Calculated properties

r2SCAN+rVV10 run on wurtzite-type AlN with boron substituted on 4.17% and lanthanum on 4.17% of the cation sites, σ = 0, Al₄₄B₂La₂N₄₈ SQS (one configuration), homogeneous P reversal, wurtzite → h-BN-like → inverted wurtzite finished: mean travel of the anions relative to the cations = 1.188 Å, effective charge of an anion over its travel = -2.96 e
r2SCAN+rVV10 run on cation-codoped polar orthorhombic ZrO₂ containing Sr (6.25% of cation sites) and W (6.25% of cation sites), cell relaxed to zero stress, single Zr₂₈Sr₂W₂O₆₄ SQS, all units switched together through Pbcm, oxygen penetrating the cation planes finished: mean travel of the anions relative to the cations = 0.724 Å, effective charge of an anion over its travel = -2.01 e
r2SCAN+rVV10 run on polar orthorhombic (Pca21) ZrO2 with Ca on 3.12% of the cation sites, compensating vacancies on 1.56% of the O sites and uncompensated vacancies on 3.12% of the O sites, stress-free, one quasi-random Zr31CaO61 cell, uniform polarization reversal through the tetragonal structure finished: mean travel of the anions relative to the cations = 0.529 Å, effective charge of an anion over its travel = -1.98 e
r2SCAN+rVV10 run on Hf₀.₂₅Zr₀.₇₅O₂:Ca (Pca2₁, 3.12% cation-site substitution, 1.56% of O sites vacant for charge balance), unstressed, one Zr₂₄Hf₇CaO₆₃ SQS, uniform polarization inversion, polar → tetragonal → reversed polar finished: mean travel of the anions relative to the cations = 0.530 Å, effective charge of an anion over its travel = -1.97 e
r2SCAN+rVV10 run on Hf₀.₇₅Zr₀.₂₅O₂:La (Pca2₁, 12.5% cation-site substitution, 3.12% of O sites vacant for charge balance), cell relaxed to zero stress, single Hf₂₁Zr₇La₄O₆₂ SQS, all units switched together through Pbcm, oxygen penetrating the cation planes (remark: includes an atom's hop to another site) finished: mean travel of the anions relative to the cations = 0.756 Å, effective charge of an anion over its travel = -2.02 e
r2SCAN+rVV10 run on polar orthorhombic (Pca21) HfO2 with Ca on 6.25% of the cation sites and compensating vacancies on 3.12% of the O sites, (001) film at +2% biaxial strain, one quasi-random Hf30Ca2O62 cell, uniform polarization reversal with the polar and spacer layers swapping roles finished: mean travel of the anions relative to the cations = 0.462 Å, effective charge of an anion over its travel = -1.87 e
r2SCAN+rVV10 run on Pca2₁ ZrO₂ with 6.25% Sn on the cation sites, -2% biaxially strained (001) film, disorder represented by a single Zr₃₀Sn₂O₆₄ SQS, concerted polarization flip along the tetragonal pathway finished: mean travel of the anions relative to the cations = 0.603 Å, effective charge of an anion over its travel = -2.03 e